crystal	case	method	remark	shortest interfacial O-Nb bond, adsorbate O to substrate Nb [Å]	shortest interfacial C-Nb bond, adsorbate C to substrate Nb [Å]	largest Δd(C-O) on adsorption [Å]	largest Δd(C-H) on adsorption [Å]	largest adsorption-induced change in C-C bond length [Å]
CH3COOH adsorbed on bare Nb(110)	undissociated, 0.81 molecules/nm²	r²SCAN+rVV10	at best metastable, as a reacted form is lower in r2SCAN+rVV10	2.19	2.26	0.208	0.008	0.001